compound	space group	system	method	remark	result
scandium trialuminide	Pm-3m, No. 221	L1_2 structure, equibiaxial tension in the (110) plane with equal in-plane strains, free along the normal	r2SCAN	-	smallest elastic wave modulus when biaxially strained by 8% 37.3 GPa; smallest elastic wave modulus when biaxially strained by 12% 15.9 GPa
gaseous Cu(hfac)(vtms)	-	name: (hexafluoroacetylacetonato)(vinyltrimethylsilane)copper	binary-encounter-Bethe (BEB) theory on G0W0 levels//ωB97X-D3(BJ)	not checked against measurements	total electron ionization cross section at 10 eV 0.118 Å²; total electron ionization cross section at 12 eV 0.824 Å²; total electron ionization cross section at 15 eV 2.86 Å²; total electron ionization cross section at 20 eV 9.30 Å²; total electron ionization cross section at 30 eV 21.0 Å²; total electron ionization cross section at 50 eV 32.7 Å²